DFT results

## SiN [Pnnm]
r2SCAN results
density: 2.803 g/cm³
mean distance to the nearest neighbour: 1.739 Å
lattice constant a: 4.794 Å
lattice constant b: 7.210 Å
lattice constant c: 2.886 Å
mean distance from Si to its 4 nearest neighbours: 1.895 Å
measured: SiN (phase not stated): density 3.17 g/cm³ (silicocyanogen, (Si2N2)x)

## ScAl2B2N5 [Imm2]
HSE06 results
density: 3.508 g/cm³
mean distance to the nearest neighbour: 1.709 Å
lattice constant a: 2.902 Å
lattice constant b: 14.36 Å
lattice constant c: 4.329 Å
mean distance from the Sc site to its 4 nearest neighbours: 2.047 Å

## Rb2LiLuF6 [Fm-3m]
HSE06 results
density: 4.948 g/cm³
mean distance to the nearest neighbour: 2.314 Å
lattice constant a: 8.557 Å
mean distance from the Lu site to its 6 nearest neighbours: 2.144 Å

## K2CdPbO4 [I-42m]
r2SCAN results
density: 4.890 g/cm³
mean distance to the nearest neighbour: 2.228 Å
lattice constant a: 5.044 Å
lattice constant c: 12.33 Å
mean distance from the K site to its 4 nearest neighbours: 2.593 Å